{"compound": "CaMgAl3", "space_group": "I-4m2", "system": "(112) surface", "method": "r²SCAN", "E_surf [J/m^2]": 0.9}
{"compound": "KZrS2", "space_group": "R-3m", "system": "(0001) surface", "method": "r²SCAN", "E_surf [J/m^2]": 0.6}
{"compound": "Pt6AlSn(112)", "space_group": "P4/mmm", "method": "r²SCAN", "E_surf [J/m^2]": 1.6}
{"compound": "BaPt3Au2(21-31)", "space_group": "P6/mmm", "method": "r²SCAN", "E_surf [J/m^2]": 1.2}
{"compound": "Li3Nd2(BO3)3", "space_group": "P21/c", "system": "(11-1) surface", "method": "r²SCAN", "E_surf [J/m^2]": 0.9}
{"compound": "trinickel boride (Ni3B)", "space_group": "Pnma", "system": "(021) surface plane, spin polarization neglected", "method": "LDA", "E_surf [J/m^2]": 2.9}
{"compound": "Sr3Sn4Sb", "space_group": "Cmc21", "system": "(112) surface", "method": "r2SCAN+rVV10", "E_surf [J/m^2]": 0.6}
{"compound": "In2VTe4(0001)", "space_group": "P-3m1", "method": "r2SCAN+rVV10", "E_surf [J/m^2]": 0.1}
{"compound": "K4Au7Ge2", "space_group": "R-3m", "system": "(01-12) surface", "method": "r²SCAN", "E_surf [J/m^2]": 0.5}
{"compound": "Dy2SeS(02-21)", "space_group": "R3m", "method": "r2SCAN+rVV10", "E_surf [J/m^2]": 1.3}
{"compound": "Nb6Cu7(0001)", "space_group": "R-3m", "method": "r²SCAN", "E_surf [J/m^2]": 2.1}
{"compound": "Cu8Mg4Ge4Te15Cl(101)", "space_group": "Cm", "method": "PBEsol", "E_surf [J/m^2]": 0.3}